Computed values

At the transition-state theory on ωB97M(2)//PBE0-D3(BJ) level, the gas-phase reaction SiMe3(NEt2) + H2O → SiMe3(OH) + HNEt2 (remark: not checked against measurements; the barrier from the reactants' complex may be much higher) shows a lg(k′/s⁻¹) at 200 °C and 100 Pa coreactant partial pressure, pseudo-first-order of -8.1, a lg(k′/s⁻¹) at 300 °C and 100 Pa coreactant partial pressure, pseudo-first-order of -6.3 and a lg(k′/s⁻¹) at 400 °C and 100 Pa coreactant partial pressure, pseudo-first-order of -5.1. According to transition-state theory on ωB97M(2)//PBE0-D3(BJ), the gas-phase reaction GeMe4 + H2O → GeMe3(OH) + CH4 (remark: not checked against measurements; the barrier from the reactants' complex may be much higher) has a lg(k′/s⁻¹) at 200 °C and 100 Pa coreactant partial pressure, pseudo-first-order of -20.3, a lg(k′/s⁻¹) at 300 °C and 100 Pa coreactant partial pressure, pseudo-first-order of -16.1 and a lg(k′/s⁻¹) at 400 °C and 100 Pa coreactant partial pressure, pseudo-first-order of -13.2. According to transition-state theory on PBE0-D3(BJ), the gas-phase reaction RuCp(allyl)(CO) + NH3 → RuCp(NH2)(CO) + propene (remark: not checked against measurements; the saddle lies below the separated products; the barrier from the reactants' complex may be much higher) has a lg(k′/s⁻¹) at 200 °C and 100 Pa coreactant partial pressure, pseudo-first-order of -7.7, a lg(k′/s⁻¹) at 300 °C and 100 Pa coreactant partial pressure, pseudo-first-order of -5.9 and a lg(k′/s⁻¹) at 400 °C and 100 Pa coreactant partial pressure, pseudo-first-order of -4.7. At the transition-state theory on ωB97M-V//PBE0-D3(BJ) level, the gas-phase reaction TiCp2Me2 + H2 → TiCpHMe2 + CpH (remark: not checked against measurements) shows a lg(k′/s⁻¹) at 200 °C and 100 Pa coreactant partial pressure, pseudo-first-order of -19.2, a lg(k′/s⁻¹) at 300 °C and 100 Pa coreactant partial pressure, pseudo-first-order of -15.0 and a lg(k′/s⁻¹) at 400 °C and 100 Pa coreactant partial pressure, pseudo-first-order of -12.0. At the transition-state theory on ωB97M-V//PBE0-D3(BJ) level, the gas-phase reaction VOCl3 + H2O → VOCl2(OH) + HCl (remark: not checked against measurements; the barrier from the reactants' complex may be much higher) shows a lg(k′/s⁻¹) at 200 °C and 100 Pa coreactant partial pressure, pseudo-first-order of -3.9, a lg(k′/s⁻¹) at 300 °C and 100 Pa coreactant partial pressure, pseudo-first-order of -2.7 and a lg(k′/s⁻¹) at 400 °C and 100 Pa coreactant partial pressure, pseudo-first-order of -1.8. At the transition-state theory on PBE0-D3(BJ) level, the gas-phase reaction P(NMe2)3 + H2O → P(NMe2)2(OH) + HNMe2 (remark: not checked against measurements; the barrier from the reactants' complex may be much higher) shows a lg(k′/s⁻¹) at 200 °C and 100 Pa coreactant partial pressure, pseudo-first-order of -11.8, a lg(k′/s⁻¹) at 300 °C and 100 Pa coreactant partial pressure, pseudo-first-order of -9.4 and a lg(k′/s⁻¹) at 400 °C and 100 Pa coreactant partial pressure, pseudo-first-order of -7.7. According to transition-state theory on CCSD(T)//PBE0-D3(BJ), the gas-phase reaction ZrCl4 + NH3 → ZrCl3(NH2) + HCl (remark: not checked against measurements; the saddle lies below the separated products; the barrier from the reactants' complex may be much higher) has a lg(k′/s⁻¹) at 200 °C and 100 Pa coreactant partial pressure, pseudo-first-order of -4.9, a lg(k′/s⁻¹) at 300 °C and 100 Pa coreactant partial pressure, pseudo-first-order of -3.4 and a lg(k′/s⁻¹) at 400 °C and 100 Pa coreactant partial pressure, pseudo-first-order of -2.4. According to transition-state theory on PBE0-D3(BJ), the gas-phase reaction SiH3(NSi2H6) + H2O → SiH3(OH) + disilazane (NSi2H6: disilylamido) (remark: not checked against measurements; the barrier from the reactants' complex may be much higher) has a lg(k′/s⁻¹) at 200 °C and 100 Pa coreactant partial pressure, pseudo-first-order of -8.5, a lg(k′/s⁻¹) at 300 °C and 100 Pa coreactant partial pressure, pseudo-first-order of -6.6 and a lg(k′/s⁻¹) at 400 °C and 100 Pa coreactant partial pressure, pseudo-first-order of -5.2.